Calculations on a (110)-oriented film of PtTa (approximately 9 Å in thickness, {11-22}-oriented with respect to the parent hexagonal axes) with SOGGA yield an electronic DOS in a window of about ±0.2 eV centered on the Fermi energy of 0.793 states/eV per atom.